Computed values

When tetragonal Mg2YPd3 [P4/mmm] is calculated with r2SCAN, the formation enthalpy is -0.75 eV per atom.

When monoclinic Hf2Zr4B3C [C2] is calculated with LDA (remark: doubtful: it includes the strain energy of another functional's geometry), the formation enthalpy is -0.45 eV per atom.

When W2IrCu [I4/mmm] is calculated with MS-B86bl, the formation enthalpy is 0.15 eV per atom.

When tetragonal YRhAu2 [I4/mmm] is calculated with r²SCAN+SOC (remark: doubtful: it includes the strain energy of another functional's geometry), the formation enthalpy is -0.71 eV per atom.

When orthorhombic Ti2NbRhAl4 [Pmmm] is calculated with LAK (remark: doubtful: it includes the strain energy of another functional's geometry), the formation enthalpy is -0.56 eV per atom.

When SnPbGe2Si8 [P1] is calculated with SevenNet-l3i5 (machine-learned potential), the formation enthalpy is 0.14 eV per atom.

We ran SevenNet-0 (machine-learned potential) on monoclinic Al4TiO8 [C2/m] and found that its formation enthalpy is -3.05 eV per atom.

When In3Al2N3Sb2 [R3m] is calculated with PET-OMat-S (machine-learned potential), the formation enthalpy is -0.05 eV per atom.

When tetragonal Rb2CaMgAs2 [P-4m2] is calculated with LDA, the formation enthalpy is -0.89 eV per atom.

When Hf3Ti3Mo2WCu3 [Imm2] is calculated with r²SCAN+rVV10+SOC (remark: doubtful: it includes the strain energy of another functional's geometry), the formation enthalpy is -0.04 eV per atom.

We ran PET-OMAD-S (machine-learned potential) on Nb3W5 [Pmm2] and found that its formation enthalpy is 0.06 eV per atom.

We ran SCAN on cubic NaAu3HfTe4 [P-43m] (remark: doubtful: it includes the strain energy of another functional's geometry) and found that its formation enthalpy is -0.54 eV per atom.

When tetragonal CoRuAu2 [I-4m2] is calculated with PBEsol, the formation enthalpy is 0.39 eV per atom.

We ran r2SCAN on tetragonal WMnIrRh [I-4m2] (remark: not the ground state) and found that its formation enthalpy is -0.27 eV per atom.

When tetragonal Cu2GaBSe4 [I-4] is calculated with LAK (remark: doubtful: it includes the strain energy of another functional's geometry), the formation enthalpy is -0.38 eV per atom.

We ran r²SCAN+SOC on rhombohedral MgHg3S2Se2 [R-3m] (remark: doubtful: it includes the strain energy of another functional's geometry) and found that its formation enthalpy is -0.46 eV per atom.

We ran TM on cubic MnCu2Sb [Fm-3m] and found that its formation enthalpy is 0.15 eV per atom.

We ran r²SCAN+D3(BJ) on monoclinic ZnHgSSe [Cc] and found that its formation enthalpy is -0.58 eV per atom.

When triclinic K2Bi2O5 [P1] is calculated with MACE-MPA-0 (machine-learned potential), the formation enthalpy is -1.40 eV per atom.

When trigonal Zr2CN4 [P-3m1] is calculated with optB88-vdW, the formation enthalpy is -1.44 eV per atom.

We ran PBEsol on tetragonal TiTa2Ir [P4_2/mmc] and found that its formation enthalpy is -0.53 eV per atom.

When ZrTaRu2 [Fm-3m] is calculated with optB88-vdW, the formation enthalpy is -0.49 eV per atom.

When Mg4Pt2SnGe [P-6m2] is calculated with PBEsol, the formation enthalpy is -0.56 eV per atom.

When trigonal In6NP2As3 [P3m1] is calculated with LDA (remark: doubtful: it includes the strain energy of another functional's geometry), the formation enthalpy is -0.09 eV per atom.